DFT results

## Ca$_5$La$_3$Cu$_8$O$_{16}$ (space group #123)
r²SCAN+U results
ΔH$_f$: -2.19 eV/atom

## K$_3$CuO$_2$ (space group #72)
r²SCAN+U results
ΔH$_f$: -1.16 eV/atom

## ScC (space group #167)
GGA-PBEsol results
ΔH$_f$: -0.44 eV/atom

## GeOS (space group #24)
r²SCAN results
ΔH$_f$: -0.99 eV/atom

## CsKHg2Cd4Te7 (space group Cmm2)
HSE results
ΔH$_f$: -0.64 eV/atom

## CaB2C16 (space group Cmmm)
r²SCAN results
ΔH$_f$: -0.09 eV/atom

## SrPb2CdO6 (space group R3)
r²SCAN results
ΔH$_f$: -1.51 eV/atom

## Zr$_2$NbC$_3$ (space group #194)
r²SCAN results
ΔH$_f$: -0.86 eV/atom

## In$_3$SiO$_6$ (space group #36)
r²SCAN results
ΔH$_f$: -2.00 eV/atom

## Nb4C3Cl2 (space group P-3m1)
vdW-DF3-opt2 results
ΔH$_f$: -0.91 eV/atom

## In$_3$PS$_4$ (space group #217)
r²SCAN results
ΔH$_f$: -0.32 eV/atom

## Cu9Be4AuSi4B2S20 (space group P1)
r²SCAN results
ΔH$_f$: -0.63 eV/atom

## Sr$_3$Nb$_3$Mo$_4$S$_{14}$F$_3$ (space group #174)
r²SCAN results
ΔH$_f$: -1.76 eV/atom

## Pd$_5$SbTe$_4$ (space group #166)
r²SCAN results
ΔH$_f$: -0.32 eV/atom

## BiRh$_3$S$_6$ (space group #163)
r²SCAN+rVV10 results
ΔH$_f$: -0.51 eV/atom

## NiAs-type ScTe
r²SCAN+rVV10 results
ΔH$_f$: -1.36 eV/atom

## Na16Tl4GeTe12 (space group I23)
HSE results
ΔH$_f$: -0.76 eV/atom

## Mn$_4$AsTe$_2$ (space group #139)
r²SCAN results
ΔH$_f$: -0.45 eV/atom

## Ta$_2$V$_4$O$_9$ (space group #165)
r²SCANh results
ΔH$_f$: -2.81 eV/atom

## Cs$_4$NiPdSbP$_3$ (space group #11)
r²SCAN results
ΔH$_f$: -0.59 eV/atom

## CsScO$_2$ (space group #64)
r²SCAN+rVV10 results
ΔH$_f$: -2.91 eV/atom

## Sc$_2$TiS$_5$ (space group #5)
r²SCAN results
ΔH$_f$: -1.90 eV/atom

## Fe3Pd (space group Fm-3m)
r²SCAN results
ΔH$_f$: 0.01 eV/atom

## Ni$_5$SbTe$_2$ (space group #139)
r²SCAN+rVV10 results
ΔH$_f$: -0.19 eV/atom

## NiCo$_2$(AsO$_4$)$_2$ (space group #14)
r²SCAN+U results
ΔH$_f$: -1.42 eV/atom

## Mg3Zr12N16 (space group R-3m)
r²SCAN results
ΔH$_f$: -1.79 eV/atom

## SrCu$_2$Si$_2$ (space group #139)
r²SCAN results
ΔH$_f$: -0.38 eV/atom

## ZnNi$_{17}$O$_{18}$(SeO$_3$)$_2$ (space group #166)
r²SCAN+U results
ΔH$_f$: -1.15 eV/atom

## KAg$_2$As (space group #141)
HSE06+D3 results
ΔH$_f$: 0.00 eV/atom

## Al$_2$SiO$_5$ (space group #58)
r²SCAN results
ΔH$_f$: -3.21 eV/atom
observed: formation enthalpy -3.3539 eV/atom (andalusite, 298 K)

## PbY3Mn4Te20 (space group Pmm2)
r²SCAN+rVV10 results
ΔH$_f$: -0.61 eV/atom

## AgInSiTe4 (space group I-4)
r²SCAN results
ΔH$_f$: -0.26 eV/atom